First-principles data

| Crystal | Space group | Functional | Refractive index at 589 nm (across c) | Refractive index at 589 nm (along c) |
|---|---|---|---|---|
| CsK4AgP2 | P63/mmc | r2SCAN+rVV10 shifted to the HSE06 gap | 2.73 | 3.60 |